## ZnNa6S4 in P63mc, No. 186
r²SCAN results
remark: signs depend on the cell's orientation
optical-phonon contribution to the Pockels tensor element r33: -1.53 pm/V
optical-phonon contribution to the Pockels tensor element r13: 0.56 pm/V
optical-phonon contribution to the Pockels tensor element r51: 0.24 pm/V

## Co2FeF6 in P42/mnm, at 300 K
r2SCAN+U results
cutoff frequency for 50% of the phonon heat transport in 100 nm grains: 93 cm-1
cutoff frequency for 90% of the phonon heat transport in 100 nm grains: 208 cm-1